According to MACE-MPA-0 (machine-learned potential), MnFe3 in C2/m, No. 12 (remark: doubtful) has an energy of formation of 0.06 eV/atom.
According to PBE, B2 RuZr (remark: without LO-TO splitting) has a top optical phonon of 181 cm-1.
At the r2SCAN+D3(BJ) level, GaAlAsSb in Pmm2, No. 25 shows a bulk modulus of 66 GPa.
At the PBEsol0 level, a freestanding sheet of ordered Bi2Se0.5S2.5 (remark: doubtful) shows an ionization energy of 7.33 eV.